CsZnUTe3 (Cmcm); r²SCAN+rVV10; μ_0M 0.16 T
NaAmTiO4 (P2_1/m, No. 11); DFT (r2SCAN); μ_0M 0.78 T; DOS spin polarization at E_F 100 %
KPuSn2Cl8 (P-1); r²SCAN+rVV10; μ_0M 0.16 T
Tl3CoCl6 (Cmc2_1, No. 36); r²SCAN+U+rVV10; μ_0M 0.16 T; DOS spin polarization at E_F -35 %
YNi4Au (F-43m, No. 216); DFT (r2SCAN); μ_0M 0.19 T; DOS spin polarization at E_F -72 %
LaScSn (P4/nmm); DFT (r2SCAN); μ_0M 0.25 T; DOS spin polarization at E_F 58 %
Ba2PdO4 (I4/mmm, No. 139); DFT (r2SCAN); μ_0M 0.017 T; DOS spin polarization at E_F -5 %
Sc4AuGeC2 (P-6m2); DFT (r2SCAN); μ_0M 0.053 T; DOS spin polarization at E_F 40 %
MnPdCu2 (Pmmn, No. 59); DFT (r2SCAN); μ_0M 0.97 T; DOS spin polarization at E_F -25 %
Bi2MgCoO6 (P2_1/c, No. 14); r²SCAN+U; μ_0M 0.086 T; DOS spin polarization at E_F -37 %
Pu3Br3Cl4 (I-43d); r²SCAN+rVV10; μ_0M 0.73 T; DOS spin polarization at E_F 100 %
Rb2CdUTe4 (P2/m, No. 10); r²SCAN+rVV10; μ_0M 0.079 T; DOS spin polarization at E_F 100 %
CoTa3(PO4)6 (P1); r²SCAN+U; μ_0M 0.098 T
Gd2PuO6 (P-3m1); DFT (r2SCAN); μ_0M 1.59 T
CaMnF4 (C2/c, No. 15); r²SCAN+U; μ_0M 0.74 T
NaCr2Se4 (P2/m); DFT (r2SCAN); μ_0M 0.39 T; DOS spin polarization at E_F 67 %
GaMo4Se8 (R3m); DFT (r2SCAN); μ_0M 0.043 T
Ni2MnFe3(PO4)6 (R3, No. 146); r²SCAN+U; μ_0M 0.58 T; DOS spin polarization at E_F 58 %
CsEuAsS3 (P2_1/c, No. 14); r²SCAN+rVV10; μ_0M 0.49 T
Cs2LiNp3S8 (P1, No. 1); r²SCAN+rVV10; μ_0M 0.21 T
BaEuAg2P2 (P-3m1, No. 164); DFT (r2SCAN); μ_0M 0.56 T; DOS spin polarization at E_F 85 %
Li2VF6 (P42/mnm); r²SCAN+U; μ_0M 0.13 T
V3CrNi12 (P4/mmm); DFT (r2SCAN); μ_0M 0.36 T; DOS spin polarization at E_F 93 %
Ag7PbF12 (Cm, No. 8); DFT (r2SCAN); μ_0M 0.11 T; DOS spin polarization at E_F -100 %
K2BaAcF8 (I-4m2, No. 119); DFT (r2SCAN); μ_0M 0.051 T; DOS spin polarization at E_F -100 %
Y4NiTe (Pnma, No. 62); DFT (r2SCAN); μ_0M 0.12 T; DOS spin polarization at E_F 7 %
La5Sn3I (P6_3/mcm, No. 193); DFT (r2SCAN); μ_0M 0.078 T; DOS spin polarization at E_F 91 %
Rb2YbCuCl6 (Fm-3m, No. 225); r²SCAN+rVV10; μ_0M 0.045 T; DOS spin polarization at E_F -100 %
Na2Ni2NpTe4 (C2/m, No. 12); r²SCAN+rVV10; μ_0M 0.072 T; DOS spin polarization at E_F 74 %
Gd2Co2Hg (Cmmm); DFT (r2SCAN); μ_0M 1.41 T; DOS spin polarization at E_F 31 %
Sc3Zn3Al2 (Cmcm, No. 63); DFT (r2SCAN); μ_0M 0.046 T; DOS spin polarization at E_F 24 %
BaCuCr2O8 (P-1, No. 2); DFT (r2SCAN); μ_0M 0.073 T